DFT results

## WMoO₄ (space group Cm)
PBE+D3(BJ) results
remark: doubtful
electron effective mass m*: 0.65 mₑ

## C15 LaIr₂, point defect Cu_Ir, 25% Cu
DFT (PBE) results
length of lattice vector a: 7.690 angstrom
average nearest-neighbor distance at the 6-coordinate dopant site: 2.663 angstrom
lattice volume change on a per-atom basis: -2.119 %

## C54 TiSi2 (space group Fddd), (010) surface, 10.2 Å film
DFT (PBE) results
work function: 4.59 eV
lab value: TiSi2 (Fddd): work function 3.95 eV

## TaNbWCo9 (space group R3m)
RPBE results
calculated Eg: 0.00 eV

## PdPtCd₄Zn₂ (space group Pmm2)
r²SCAN+rVV10 results
density of states within about 0.4 eV of the Fermi energy: 0.331 states/eV per atom

## AgAu₂ (space group Immm), (010) facet, 8.2 Å film
WC results
work function: 4.79 eV

## defect chalcopyrite zinc aluminum selenide, neutral point defect Vac_Al (site 1 of 2), 35-atom cell, from the pure elements
r²SCAN+D4 results
remark: doubtful: it includes the strain energy of another functional's geometry
formation enthalpy: 4.47 eV

## orthorhombic perovskite lanthanum gallate, (001) facet, 5.5 Å film
DFT (PBEsol) results
ionization energy: 5.44 eV

## GeSi₂N₄ (space group Pm), neutral point defect Geᵢ, 42-atom cell, from the pure elements
DFT (PBEsol) results
formation enthalpy: 5.01 eV

## 2H-GaCuO₂ (space group P6₃/mmc), (101̄0) facet, 7.9 Å film
DFT (PBE) results
surface formation energy: 0.65 J/m²

## Si3CGe2 (space group P3m1)
SevenNet-l3i5 (machine-learned potential) results
V/N: 17.6 A^3/atom

## InBP₂ (space group R3m)
r2SCAN meta-GGA results
length of lattice vector a: 3.670 angstrom
cell parameter along the c axis: 18.79 angstrom

## In2AlSb2As (space group P3m1), (11-20) surface, 6.6 Å film
DFT-LDA results
calculated lowest direct bandgap: 0.447 eV

## Al2NP (space group P3m1), Se substituting for P, 1 in 9
PBEsol+D3(BJ) results
calculated energy gap between occupied and unoccupied states: 0.000 eV

## IrCoSi₂ (space group P2₁), (001) facet, 13.7 Å film
DFT (PBEsol) results
mean NN distance: 2.345 angstrom
distance between the top and bottom atomic planes of the slab: 12.07 angstrom
minimum atomic pair distance r_min: 2.284 angstrom

## Sb₆SSe₄Te₄, point defect Si_Sb (site 3 of 4) in a sheet, 16.7% Si
PBEsol+D3(BJ) results
calculated largest gap near EF: 0.310 eV
calculated energy gap between occupied and unoccupied states: 0.000 eV